First-principles data

DFT (r2SCAN) predicts that Ag on In's site in bixbyite In2O3 (Ia-3) (charge 0, on the In site with 6 O at 2.13 to 2.23 Å) (remark: such values missed their lab check, which had only other elements) has an initial-state In 3d BE shift vs. the perfect crystal (avg. of 2 atoms, 3.3 Å from defect center) of 0.13 eV, an initial-state In 3d BE shift vs. the perfect crystal (avg. of 2 atoms, 3.4 Å from defect center) of -0.11 eV, an initial-state In 3d BE shift vs. the perfect crystal (avg. of 2 atoms, 3.5 Å from defect center) of -0.15 eV, an initial-state In 3d BE shift vs. the perfect crystal (avg. of 2 atoms, 3.7 Å from defect center) of 0.10 eV, an initial-state In 3d core-level binding energy shift relative to the pristine crystal for an atom 3.8 Å from the defect center of 0.08 eV and an initial-state In 3d BE shift vs. the perfect crystal (avg. of 2 atoms, 3.9 Å from defect center) of -0.19 eV.
TASK predicts that A15 trimolybdenum silicide (Pm-3n) (remark: not checked against measurements) has an AFS (sum of spin-up and spin-down) of 31.9 Å⁻², a ⟨vF⟩ of 7.08 ×10⁵ m/s and a DOS at EF of 0.416 states/(eV atom).
transition-state theory on rev-vdW-DF2//r2SCAN+rVV10 predicts that the reaction Ru(PhEt)(Et-chd) → Ru(PhEt)* + Et-chd (Ru(PhEt)(Et-chd) = (1-ethyl-1,4-cyclohexadiene)(ethylbenzene)ruthenium) on AlN(0001) with 3/4 ML NH2 and 1/4 ML NH3 on the top-layer Al atoms (1.00 nm² cell, gas at 10 Pa) (remark: this method missed its lab check on sticking probabilities; a lower path may exist; an upper limit; from a constrained structure, not a true saddle; the polar slab has an unscreened field; with estimated vibrations) has a base-10 logarithm of the reactive sticking coefficient, 250 °C of -22.3.
RPBE//r2SCAN+rVV10 gives the reaction SiHCl3(g) + H* → SiHCl2* + HCl(g) (exchange with a surface group; the two bonds swap partners) at a surface Si atom on H-covered Si(001)-2×1 (2.36 nm² cell) (remark: not checked against measurements) a surface reaction barrier from the adsorbed reactant, E_act of 2.38 eV, a ΔE‡ measured from the infinitely separated reactants of 2.62 eV, an Eb,rev referenced to the adsorbed products of 1.33 eV and an overall kinetic barrier for reaction and desorption (largest cumulative climb between any state and a later one) of 2.62 eV.
ωB97M-V//PBE0-D3(BJ) gives the gas-phase reaction AsH2(OiPr) → AsH + iPrOH (remark: not checked against measurements) a ΔrH(298 K) of 129.8 kJ mol⁻¹, a ΔGr at 298 K and 1 bar of 84 kJ mol⁻¹, a ΔGr at 500 K and 1 bar of 52 kJ mol⁻¹ and a ΔGr at 700 K and 1 bar of 21 kJ mol⁻¹.
r2SCAN ΔSCF on r2SCAN+rVV10 geometries predicts that a C atom (in CH3; bonded to 3 H, and to O of the surface) of reacted SiMe3(NMe2) (split into C4H12NSi (on Ir and O) and CH3 (on O)) on Ir(111)-(2×2)-O (θ = 1/4, fcc sites) (coverage 0.98 per nm²) (remark: its lab check passed, but had no case like this; other products may be lower) has a BE(C 1s) relative to the Fermi edge with single-line experimental calibration of 286.17 eV.
r2SCAN+rVV10 predicts that the (10-10) 180° domain wall in wurtzite Al0.667Sc0.167Ga0.167N (the zigzag inversion boundary IDB*, one random arrangement of 216 sites) has a mean Al bond length in the bulk-like region of a domain of 1.901 Å, a mean Sc bond length in the bulk-like region of a domain of 2.060 Å, a mean Ga bond length in the bulk-like region of a domain of 1.956 Å, a mean bond length dav of Al in the domain-wall layer of 1.895 Å, a mean bond length dav of Sc in the domain-wall layer of 2.065 Å and a mean bond length dav of Ga in the domain-wall layer of 1.949 Å.
rev-vdW-DF2 predicts that the reaction H2* + Br* → HBr* + H* on Al-terminated Al3Ta(110) (remark: this method missed its lab check) has an energy barrier measured from the isolated adsorbed reactants of 1.58 eV.
PBEsol (partly with r2SCAN force constants) + T-matrix and Boltzmann transport predicts that La on C's site in 3C-SiC (F-43m) (charge +3, La relaxed off the site, no free-carrier scattering, 1e20 defects/cm³) (remark: the same calculation in r2SCAN missed its lab check on dopants that give free carriers; the defect's scattering is probably a little low; from a small supercell, whose images affect the defect strongly) has a mean phonon-defect scattering rate τ⁻¹ at a frequency of 2 THz of 5.8 ns⁻¹, a mean phonon-defect scattering rate τ⁻¹ at a frequency of 3 THz of 590 ns⁻¹, a mean phonon-defect scattering rate τ⁻¹ at a frequency of 4 THz of 270 ns⁻¹, a mean phonon-defect scattering rate τ⁻¹ at a frequency of 6 THz of 140 ns⁻¹, a mean phonon-defect scattering rate τ⁻¹ at a frequency of 8 THz of 210 ns⁻¹ and a mean phonon-defect scattering rate τ⁻¹ at a frequency of 12 THz of 220 ns⁻¹.
binary-encounter-Bethe (BEB) theory on Hartree-Fock orbitals with an ωB97M-V threshold gives gaseous MgClI (name: chloroiodomagnesium) (remark: not checked against measurements) a k_ion (Maxwellian electrons, kBT = 2 eV) of 5.1e-16 m³/s, a k_ion (Maxwellian electrons, kBT = 3 eV) of 3.9e-15 m³/s, a k_ion (Maxwellian electrons, kBT = 5 eV) of 2.3e-14 m³/s and a k_ion (Maxwellian electrons, kBT = 10 eV) of 1e-13 m³/s.
r2SCAN on PBEsol geometries gives randomly placed Si atoms on Ta sites in Ta (Im-3m) (6.0 per 100 lattice sites) a DOS at EF of 1.1 states/(eV atom).
rev-vdW-DF2 gives substitutional W at the Co site 0.2 Å below the Al/Co-terminated CoAl(110) surface a signed vertical distance of W above the clean slab's top atoms of -0.07 Å, a W offset from the lattice site of 0.13 Å, a shortest d(W–Co) of 2.60 Å, a shortest d(W–Al) of 2.60 Å, a Bader net atomic charge Q(W) of -1.32 e and a maximum host-atom displacement Δr_max of 0.24 Å.
r2SCAN+rVV10 gives wurtzite GaN with Lu on 41.7% of the cation sites (stress-free, one quasi-random Ga28Lu20N48 cell, single domain) (remark: not checked against measurements) an e33 piezoelectric coefficient of 1.88 C/m2, an e31 piezoelectric coefficient of -0.58 C/m2, an e15 piezoelectric coefficient of -0.28 C/m2 and a substrate-clamped piezoelectric coefficient (e31,f) of -1.76 C/m2.
r2SCAN+rVV10 gives the reaction O-H* + Hf(OtBu)4 → O-Hf(OtBu)3* + tBuOH (Hf(OtBu)4 = tetrakis(tert-butoxo)hafnium) at a full inhibitor layer of butylphosphonic acid (bound by BuPO3H2 + OH* → PC4H10O3* + H2O; 3.4 per nm²) on amorphous SiO2 with 4.1×10¹⁴ OH/cm² (1.45 nm² cell) (remark: not checked against measurements; from a constrained structure, not a true saddle; one patch of a glass that a learned potential made; other bonds change too; the slab has a lower form) a transition-state level, with the zero of energy at the separated reactants of 5.80 eV.
RPBE//rev-vdW-DF2 gives HN(CH3)2 adsorbed on Si-terminated ZrSi2(021) (axes c < a < b) (remark: the same calculation in rev-vdW-DF2 missed its lab check) an adsorption energy ΔE_ads (exothermic negative) of -0.18 eV and a formation energy referenced to gas-phase CH4, NH3 and H2 of 2.01 eV.
transition-state theory on rev-vdW-DF2//r2SCAN+rVV10 gives the reaction HfI4 → HfI3* + I* at a full inhibitor layer of acetylacetone (enol) (bound by Hacac → C5H7O2* + ½ H2; 2.7 per nm²) on clean copper (111) surface (1.48 nm² cell, gas at 10 Pa) (remark: not checked against measurements; from a constrained structure, not a true saddle; the inhibitors move aside, over an unknown barrier; the rate leaves out the wait in a deeper state, so may be far too fast; the top may be a constrained point on the way into the layer; with estimated vibrations) a lg(r_net / s⁻¹) per site, competing pathways excluded, T = 150 °C of -1.7, a lg(r_net / s⁻¹) per site, competing pathways excluded, T = 250 °C of -1.8 and a lg(r_net / s⁻¹) per site, competing pathways excluded, T = 350 °C of -1.8.
r2SCAN+rVV10 predicts that the reaction Si-N + HF → Si-F + H-N of one molecule with one Si-N bond in vitreous Si2N2O (at the bond with the lowest transition state found) (remark: barely checked against measurements; a learned potential made the glass; probably about 0.2 eV too low, to judge by coupled cluster on molecules; the molecule may have easier ways to react; the attacked bond doesn't fully break) has an energy barrier relative to the most stable pre-reaction complex at the bond of 0.39 eV.
LAK on r2SCAN geometries gives a Zn atom (bonded to 4 O; 3.83 Å from the defect) at an O vacancy (charge 0; the missing O was bonded to 1 In, 1 Ga and 2 Zn; nearest metals Ga at 1.4 Å, Zn at 1.4 Å, In at 2.5 Å, Zn at 2.7 Å and Zn at 3.4 Å) in a-InGaZnO (In:Ga:Zn = 1:3:2) (remark: such values missed their lab check; a learned potential made the glass) a ⁶⁷Zn quadrupolar coupling constant C_Q of 9.4 MHz.
DFT (r2SCAN) gives the IDB* configuration of the (10-10) inversion domain boundary in cadmium sulfide (CdS) (P6_3mc) (under 3% tensile strain along the plane's normal, counting the work against that constant stress) (remark: not checked against measurements) a planar fault energy of 79.8 mJ/m².
r2SCAN+rVV10 predicts that a single H adatom on a suspended As monolayer with the buckled hexagonal structure (remark: not checked against measurements) has a defect formation energy in the neutral charge state, with the chemical potential set by H2 gas of 1.08 eV.
DFT (r2SCAN) gives a single water molecule incorporated molecularly or as two hydroxyl groups in amorphous InGaZnO4 with a low density of 5.53 g cm⁻³ (at a site beside a void where it rests at charge 0 as two hydroxyls, with O bonded to Ga at 1.97 Å, Zn at 2.01 Å, and O bonded to Ga at 1.90 Å, Ga at 1.91 Å) (remark: a learned potential made the glass; not checked against measurements, and a related check on crystals missed; one site in one model; includes a lasting rearrangement of the glass) an energy change on splitting the molecule into two hydroxyl groups of -0.39 eV.
PBE0-D3(BJ) predicts that the gas-phase reaction Al(N(CH3)2)2(iPr-amd) → Al(CH3CH(CH3)NC(CH3)NCHCH3)(N(CH3)2)2 + CH3 (iPr-amd: N,N'-diisopropylacetamidinate) (remark: not checked against measurements) has a heat of reaction, ΔH, at 298 K of 307.8 kJ mol⁻¹ and a reaction entropy ΔS at T = 298 K and p = 1 bar of 180 J/(mol K).
HSE06 on r2SCAN geometries gives a Zn atom (bonded to 4 O at 1.88 to 2.08 Å) in a-InGaZnO (In:Ga:Zn = 1:1:4) (defect-free, quenched sample 3) (remark: such values missed their lab check; a learned potential made the glass) a ⁶⁷Zn quadrupolar coupling constant C_Q of -25.6 MHz.
PBE0-D3(BJ)//ωB97X-D3(BJ) predicts that the ionizing collision of an electron with a free SnS2 molecule producing SnS + S⁺ + 2e (remark: not checked against measurements) has a minimum energy thermochemically required for the reaction at 0 K of 12.85 eV.